First-principles data

Within ωB97M(2)//PBE0-D3(BJ), the gas-phase reaction InMe3(OMe2) → InMe3 + Me2O (remark: this method missed its lab check) is found to have a bond dissociation enthalpy at 298 K of 52.7 kJ/mol.

the gas-phase reaction MgCp(NEtMe) → MgCp + NEtMe was studied in ωB97M-V//PBE0-D3(BJ) (remark: not checked against measurements), where its bond dissociation enthalpy at 298 K equals 295.3 kJ/mol, its Gibbs energy of reaction at 298 K and 1 bar equals 248 kJ/mol, its Gibbs energy of reaction at 500 K and 1 bar equals 214 kJ/mol and its Gibbs energy of reaction at 700 K and 1 bar equals 180 kJ/mol.

the gas-phase reaction TiCpI3 → TiCpI2 + I was studied in r2SCAN-D4//PBE0-D3(BJ), where its bond dissociation enthalpy at 298 K equals 229.1 kJ/mol.

the gas-phase reaction CoI3 → CoI2 + I was studied in ωB97M(2)//PBE0-D3(BJ) (remark: a ground state's spin is unsure; spin-orbit coupling is treated only roughly; the program warned about an electronic state), where its bond dissociation enthalpy at 298 K equals 76.0 kJ/mol.